Simulation summary

| Compound | Case | Theory | Smallest distance between an phosphorus atom and any aluminum atom [Å] | Smallest distance between an phosphorus atom and any scandium atom [Å] | Increase in normal expansion over the pure, solute-free grain boundary [Å] |
|---|---|---|---|---|---|
| Σ5 (310) symmetric tilt grain boundary about the [001] axis in L12 Al3Sc, with P substituting for Sc | solute concentration per unit boundary area: 0.95 nm⁻² | DFT-r2SCAN | 2.40 | 2.62 | 0.03 |